First-principles data

When SrIn5 (space group P6/mmm, No. 191) is calculated with HSE06, the near-Fermi-level density of states (DOS, window half-width ≈ 0.2 eV) is 0.436 states/eV per atom. When the RhCo5Ni2 (100) surface (space group Pmmn, No. 59) (thickness t = 6.0 Å) is calculated with HSE06 (remark: doubtful: the cells may be in different spin or electronic states, so their differences needn't come from the stated change), the near-Fermi-level density of states (DOS, window half-width ≈ 0.2 eV) is 0.208 states/eV per atom, the spin polarization near EF is 0.47 % and the highest spin magnetic moment among all atomic sites is 2.197 μB. When the (100) surface of ZrPS (space group P4/nmm) (8.9 Å film) is calculated with LDA, the near-Fermi-level density of states (DOS, window half-width ≈ 0.2 eV) is 0.579 states/eV per atom. When Ir2CoPt (space group P4mm) is calculated with r2SCAN, the near-Fermi-level density of states (DOS, window half-width ≈ 0.2 eV) is 0.984 states/eV per atom, the Fermi velocity averaged over the Fermi surface is 4.055 10⁵ m/s, the spin polarization near EF is -17.99 % and the highest spin magnetic moment among all atomic sites is 1.916 μB.